BiCrO3 (space group P4mm, no. 99) by LDA (remark: not the ground state) -> magnetic moment per atom 0.6 μ_B/atom [experiment: BiCrO3 (C2/c): saturation moment per atom = 0.01 μB (in a saturating field, approximate weak net moment of antiferromagnet, below 120 K)]
ordered In0.4Al0.6N (space group R-3m, no. 166) by PBE (remark: doubtful) -> effective mass of electrons 0.20 m_0